Computed values

Compound, Symmetry, System, Functional, Result
Ga₇P₆As, "R3m, rhombohedral", "Si(Ga) center (site 6 of 7), 1 in 21", DFT-r2SCAN, computed max. energy gap near E_F 1.380 eV; computed energy of the lowest unoccupied state relative to the highest occupied state 0.000 eV
palladium silicide, "P31m, trigonal", "As(Si) center (site 2 of 2), 1 in 9", PET-MAD-S 1.6 (machine-learned potential), substitutional energy 0.78 eV